First-principles data

Q: What does r²SCAN+rVV10 give for the etch step *ZnF + *O + HF(g) + HF(g) → *ZnF-F + *O-H + HF(g), where F is shared with Zn and Zn (HF splitting its H-F bond over ZnF and O, with a second HF as the proton's relay) on fluorinated wz-ZnO(10$\bar{1}$0), 11.9 F/nm² (one Zn whose initial neighbour distances are O 1.88, O 1.93, O 1.99, F 2.05 Å, in a 1.34 nm² cell) (remark: the saddle covers only a later part of the step; the saddle may be that of another motion; the surface is metastable, as it has a lower form; charges from the smooth valence density)?
A: The AIM atomic charge of the reacting Zn at the TS geometry is 1.31 e and the AIM atomic charge of the reacting O at the TS geometry is -1.30 e.